formula  space group  theory  result
ZrCu4Al  P6/mmm  r²SCAN  principal component of the electric field gradient at the zirconium site -7.60 ×10²¹ V/m²; Zr quadrupolar asymmetry parameter η_Q 0.00; magnitude of the Zr quadrupole coupling constant 32.3 MHz; maximum zirconium nuclear quadrupole resonance (NQR) frequency 9.70 MHz; principal component of the electric field gradient at the copper site 4.26 ×10²¹ V/m²; Cu quadrupolar asymmetry parameter η_Q 0.00
Cu3LuBa2O6  P4/mmm, No. 123  r2SCAN+U  principal component of the electric field gradient at the barium site 14.4 ×10²¹ V/m²; Ba quadrupolar asymmetry parameter η_Q 0.00; magnitude of the Ba quadrupole coupling constant 82.0 MHz; maximum barium nuclear quadrupole resonance (NQR) frequency 41.0 MHz; principal component of the electric field gradient at the lutetium site -1.96 ×10²¹ V/m²; Lu quadrupolar asymmetry parameter η_Q 0.00